Calculated properties

1. gas-phase reaction Ti(OMe)3(OSiMe3) → Ti(OMe)3 + OSiMe3: a collision-limit estimate on ωB97M-V//PBE0-D3(BJ) (remark: not checked against measurements; unsure, as CCSD(T) disagrees) log10 of the upper limit to the high-pressure-limit rate constant (s⁻¹) at 200 °C -30.1, log10 of the upper limit to the high-pressure-limit rate constant (s⁻¹) at 300 °C -21.3, log10 of the upper limit to the high-pressure-limit rate constant (s⁻¹) at 400 °C -15.2
2. h-BN, V_B center, spin-polarized, total moment 1 μB at charge state -2 and 0 μB at charge state -3, not the lowest-energy structure but a metastable one at charge state -3: r²SCAN + one-dimensional multiphonon theory with HSE06 coupling (remark: an unsure charge correction; the repulsion is overstated; such values missed their lab check badly, and real capture can be far faster) direct multiphonon electron capture cross-section at room temperature, charge state -2 1.1e-23 cm²
3. SiH2Cl2 adsorbed on hydroxylated MgO(111) having 13.1 bridging OH/nm², not dissociated, surface concentration 1.09E14 cm-2: rev-vdW-DF2//r²SCAN+rVV10 (remark: not checked against measurements; at best metastable, as a reacted form is lower in r2SCAN+rVV10; a bond of the surface opens) E_ads (negative for stable adsorption) -0.82 eV
4. H/Si(100)-(2×1) (1 ML, one H per dimer atom), N atom (in NO; bonded to O, and to 2 Si of the surface) of reacted NO (inserted into a surface Si-Si bond), 0.85 nm⁻² coverage: r²SCAN ΔSCF on r²SCAN+rVV10 geometries (remark: not checked against measurements; other products may be lower; less sure, as electrons probably drifted into a level that the hole pulls down) nitrogen 1s core-electron binding energy shift (ΔCEBE) from N bonded to 3 H in gaseous NH3 -1.70 eV, final-state component ΔE_final of the N 1s shift from N bonded to 3 H in NH3 gas -4.38 eV
5. clean (0001) surface of β-Si3N4, Mo atom (bonded to 6 C, and to Si of the surface) of intact adsorbed Mo(CO)6, 0.67 nm⁻² coverage: PBEsol ΔSCF on r²SCAN+rVV10 geometries (remark: its lab check passed, but had no case like this; the surface is metastable, as it has a lower form; its calibration, in a metal, may not carry over; at best metastable, as a reacted form is lower; less sure for a transition metal in a compound) Mo 3d5/2 BE (vs. E_vac of the adsorbate-free surface, one-point calibration to experiment) 234.07 eV
6. α-cristobalite SiO2(101) with a single-silanol density of 4.9 nm⁻², reaction O-Al(iBu)2* + H2O → O-Al(iBu)(OH)* + isobutane (co-reactant's ligand exchange; following O-H* + Al(iBu)3 → O-Al(iBu)2* + isobutane; the grafted Al is bonded to one O and one OH of the surface), calculated in a cell of 1.63 square nanometers: RPBE//r²SCAN+rVV10 (remark: not checked against measurements; includes a rearrangement of the surface) E_ads before reaction (negative = bound) -0.55 eV
7. α-Al2O3 (space group No. 167), (Zr_Al–F_O) defect complex, charge +1, spin 1/2, about C1 symmetry, nucleus: F with 2 Al at 1.79 to 1.98 Å and 1 Zr at 2.12 Å, part of the defect, 2.12 Å from the atom with the most spin: r²SCAN on HSE06 geometries N↑ − N↓ in the atom's Voronoi cell 0.079 electrons
8. cubic ZnS, (H_i–Al_Zn) defect complex, charge 0, C3v symmetry, local vibrational mode: the highest of 5, mainly a stretch of Al-H: PBEsol at r²SCAN's lattice harmonic wavenumber for a supercell of 64 lattice sites with single-k-point sampling 1580 cm^-1
9. gas-phase dissociation Sb(SiMe3)Cl2⁺ → Sb(SiMe3)Cl + Cl⁺: ωB97M-V//ωB97X-D3(BJ) (remark: not checked against measurements) E_diss at 0 K 8.29 eV
10. amorphous In-Ga-O with In:Ga = 1:2, O atom (bonded to 2 In and 1 Ga; 2.94 Å from the defect) at interstitial H (charge -1; as a hydroxyl; nearest metals Ga at 2.4 Å, Ga at 2.5 Å, Ga at 2.6 Å, Ga at 2.6 Å and In at 2.8 Å): HSE06 on r²SCAN geometries (remark: such values missed their lab check; a learned potential made the glass; metals trap two of the electrons, and in HSE06 such forms are almost never as stable as charge +1; includes a lasting rearrangement of the glass) C_Q(¹⁷O) 6.61 MHz
11. amorphous phase of In-Ga-Zn-O with 2:1:2 cation stoichiometry, O atom (bonded to 1 In and 2 Zn; 3.14 Å from the defect) at interstitial H (charge -1; as H on metal; nearest metals Zn at 1.6 Å, In at 2.1 Å, In at 2.6 Å, In at 3.0 Å and In at 3.4 Å): HSE06 on r²SCAN geometries (remark: such values missed their lab check; a learned potential made the glass; usually not the lowest form at this charge) C_Q(¹⁷O) 5.38 MHz
12. one He atom on free-standing monolayer 1H-MoS2 with a hole of one ring (three Mo and three S columns), in its physisorption well: r²SCAN+rVV10 largest counter-aligned local moment, magnitude within its PAW sphere 0.26 μB, largest magnitude among the atomic moments, PAW sphere 0.43 μB
13. TiSi2 (space group Fddd), Be migration by the interstitial mechanism, axes a < b < c: optB86b-vdW on r²SCAN geometries (remark: not checked against measurements) migration energy along [110] 1.36 eV, barrier to long-range 3D migration 1.56 eV, formation energy of the highest transition state for Be migration, referenced to bulk Be 2.25 eV
14. zinc-blende SiC, Co_Si center, 3C polytype, charge 0, spin 1/2, about Cs symmetry, nucleus: Co with 4 C at 1.93 to 1.94 Å, part of the defect and with the most spin: DD-PBE0 on HSE06 geometries N↑ − N↓ in the atom's Voronoi cell 1.020 electrons
15. Rh(hfacac)(CO)2 adsorbed on Rh(100), hfac: hexafluoroacetylacetonate: optB88-vdW//rev-vdW-DF2 (remark: the same calculation in rev-vdW-DF2 missed its lab check) adsorption energy (negative values indicate binding) -4.24 eV, reaction energy of formation from solid rhodium and the gases CH4, H2O, HF and H2 9.34 eV
16. amorphous In-Ga-O with In:Ga = 1:5, Ga atom (bonded to 4 O at 1.80 to 1.93 Å), melt-quench model no. 8, without defects: LAK on r²SCAN geometries (remark: such values missed their lab check; a learned potential made the glass) ⁷¹Ga quadrupole coupling C_Q (eQV_zz/h) -26.7 MHz
17. inward migration of carbon at the Al/Ru-terminated (110) surface of RuAl, 1.3 C nm⁻², initial state: lowest-energy site ≤ 2.15 Å deep, final state: lowest-energy site 2.15–4.3 Å deep: BEEF-vdW on rescaled rev-vdW-DF2 geometries (remark: not checked against measurements) overall barrier height excluding zero-point energy 1.51 eV
18. a regular Si-O bond near the interface of Al2O3 on 4H-SiC(0001), 0.0 Å into the amorphous Al2O3 from interface 1, the Si face, (0001), of 4H-SiC against Al2O3, total charge 0, reaction: Si-O + H2 → Si-H + H-O: r2SCAN (remark: one path at one site in one model; not checked against measurements) forward barrier height 2.44 eV, reverse barrier 1.18 eV, reaction energy, ΔE 1.26 eV
19. amorphous Ga-Zn-O with Ga:Zn = 1:1, O atom (bonded to 2 Ga and 1 Zn; 3.68 Å from the defect) at an O vacancy holding two H (charge 0; as two H on metals; the missing O was bonded to 2 Ga and 1 Zn; nearest metals Ga at 1.7 Å, Ga at 2.9 Å, Ga at 3.1 Å, Zn at 3.6 Å and Ga at 3.7 Å): r2SCAN (remark: not checked against measurements; a learned potential made the glass; includes a lasting rearrangement of the glass; with the core hole its sign may differ) initial-state ΔBE(O 1s) vs. the O mean in the defect-free film 0.29 eV, O 1s binding energy shift in the initial-state approximation, relative to the same atom without the defect 0.19 eV
20. Sn_Ga point defect close to the interface of amorphous HfO2 on amorphous InGaZnO4, distance to interface 1 = 6.2 Å, in a-InGaZnO4, O coordination number 4: HSE06 (remark: one site in one model; shallow levels aren't counted) stable charge state q for any EF in the a-InGaZnO4 gap 1 e
21. polar orthorhombic (Pca21) HfO2 with Sr on 6.25% of the cation sites and compensating vacancies on 3.12% of the O sites, clamped to the polar phase's (001) plane at -2% biaxial strain, in its own lowest orientation, one quasi-random Hf30Sr2O62 cell: HSE06 on r²SCAN+rVV10 geometries (remark: not checked against measurements) highest occupied state relative to that of the polar Pca2_1 film (anion alignment) -0.04 eV, lowest unoccupied level relative to that of the polar Pca21 film, aligned at the anions -0.07 eV
22. O-vacancy defect near the interface between GeO2 and Ge(001), 0.6 Å into the amorphous GeO2 from interface 1, total charge 0, reaction: among the atoms of Ge-Ge + NH3, a step that breaks N-H and forms Ge-H: r²SCAN + transition-state theory with a kT/h prefactor (remark: one path at one site in one model; a more direct path may be much lower; an end point may not be fully relaxed; not checked against measurements) zero-point-corrected log10 of the reverse reaction rate in s⁻¹ at 125 °C 9.8, zero-point-corrected log10 of the reverse reaction rate in s⁻¹ at 400 °C 11.3
23. gaseous SnF4(NHMe2), name: (dimethylamine)tetrafluorotin: G0W0@ωB97X-D3(BJ)//ωB97X-D3(BJ) (remark: not checked against measurements) negative of the energy of occupied level 14 relative to vacuum, counted from the highest, degenerate levels grouped 18.5 eV, negative of the energy of occupied level 15 relative to vacuum, counted from the highest, degenerate levels grouped 19.1 eV, negative of the energy of occupied level 16 relative to vacuum, counted from the highest, degenerate levels grouped 22.9 eV, negative of the energy of occupied level 17 relative to vacuum, counted from the highest, degenerate levels grouped 24.6 eV, negative of the energy of occupied level 18 relative to vacuum, counted from the highest, degenerate levels grouped 30.5 eV, negative of the energy of occupied level 19 relative to vacuum, counted from the highest, degenerate levels grouped 35.4 eV
24. Ir (space group Fm-3m), (7 5 -1) surface, unreconstructed, vicinal to (110): PBEsol (remark: not checked against measurements) WF 5.07 eV
25. [Ce(C2O4)2(OH)(H2O)2]²⁻ dianion in the aqueous phase, distorted capped trigonal prismatic, doublet, ligand bound by 4 carboxyl O; ligand, in any protonation state: oxalate: ωB97M-V/SMD//B3LYP-D4 with no outer waters intrinsic atomic orbital (IAO) charge of the Ce atom 1.42 e, mean intrinsic atomic orbital charge per oxalate ligand -1.51 e, partial charge on the hydroxide ligand from intrinsic atomic orbital analysis -0.54 e, average H2O ligand charge (IAO) 0.07 e, intrinsic atomic orbital (IAO) charge of the most positive hydrogen 0.425 e, spin population ρs(Ce) 1.01
26. hydroxylated wurtzite ZnO(0001), with 5.6 bridging OH per nm², surface Zn atom (bonded to 4 O; 1.3 Å below the adsorbate-free surface's top heavy atom; one of 3 alike) beside intact adsorbed SiHCl3, coverage 0.92 per nm²: r²SCAN ΔSCF on r²SCAN+rVV10 geometries (remark: its lab check passed, but had no case like this; the slab has an unscreened polarization field; at best metastable, as a reacted form is lower; a bond of the surface opens) final-state (screening) contribution to the Zn 2p3/2 binding energy shift from the substrate line 0.21 eV
27. La atom inserted into amorphous CaMgSi2O6, q = +3, EF = Eg/2 above the VBM, average of the lowest-energy sites of all cells: DD-PBE0 on r²SCAN geometries (remark: not checked against measurements; a learned potential made the glass) solution energy relative to a free La atom -9.55 eV
28. *CH3CH2CH3 → *CH3CH2CH2 + *H on the Co/Si-terminated CoSi2(110) facet: rev-vdW-DF2 C–H distance in the transition state, breaking bond 1.70 Å, absolute value of the transition-state imaginary frequency, frozen slab 796 cm^-1, Q_ads^TS (Bader, net) -0.25 e, ZPE correction to Ea,fwd -0.11 eV
29. non-crystalline Ga2O3, Ga atom (bonded to 5 O; 1.62 Å from the defect) at an O vacancy (charge +2; the missing O was bonded to 3 Ga; nearest metals Ga at 1.6 Å, Ga at 2.1 Å, Ga at 2.2 Å, Ga at 3.1 Å and Ga at 3.3 Å): r2SCAN (remark: not checked against measurements; a learned potential made the glass; includes a lasting rearrangement of the glass; without the cell's charged background, about 0.2 eV higher per unit of positive charge; with the core hole its sign may differ) initial-state ΔBE(Ga 1s) vs. the Ga mean in the defect-free film 0.00 eV, Ga 1s binding energy shift in the initial-state approximation, relative to the same atom without the defect 0.37 eV
30. amorphous In-Ga-Zn oxide (In:Ga:Zn = 3:1:1), Zn atom (neighbours O at 1.88, 1.91 and 1.93 Å; nearest metal In at 3.02 Å), defect-free, quenched sample 6: HSE06 ΔSCF on r²SCAN geometries (remark: not checked against measurements; a learned potential made the glass) Zn 2p core-level binding energy shift relative to the Zn average in the defect-free film 0.88 eV
31. amorphous In-Ga-Zn oxide (In:Ga:Zn = 1:4:1), O atom (bonded to 2 Ga and 1 Zn at 1.82 to 2.08 Å), defect-free, quenched sample 8: r²SCAN with semicore states (remark: such values missed their lab check; a learned potential made the glass; the sign means little, as η is near 1) C_Q(¹⁷O) 3.82 MHz
32. reaction Ni(tmeda)Cl2(g) + 2/3 NH3(g) → Ni(s) + tmeda(g) + 1/3 N2(g) + 2 HCl(g), tmeda: tetramethylethylenediamine: RPBE//rev-vdW-DF2 (remark: this method missed its lab check, putting depositions too far uphill) ΔE_elec of reaction 0.86 eV, Gibbs free energy of reaction at 200 °C and 1 bar partial pressure of each gas -0.70 eV, Gibbs free energy of reaction at 300 °C and 1 bar partial pressure of each gas -0.97 eV, Gibbs free energy of reaction at 400 °C and 1 bar partial pressure of each gas -1.23 eV